First-principles data

Task: estimate the r²SCAN result for Cd at an interstitial site in Pd2Si in P-62m, #189.
Answer: Bader charge on Cd 0.39 e, atomic magnetic moment of cadmium 0 μB, relaxation volume ΔV_rel 22.5 Å³, d_min(Cd-Pd) 2.59 Å and d_min(Cd-Si) 2.75 Å